Computed values

amorphous InGaZnO4 (cooled at 270 K/ps), O atom (bonded to 2 Ga and 1 Zn at 1.84 to 1.99 Å), defect-free, quenched sample 5 by r2SCAN with semicore states (remark: such values missed their lab check; a learned potential made the glass) => nuclear quadrupole coupling constant C_Q of ¹⁷O 4.23 MHz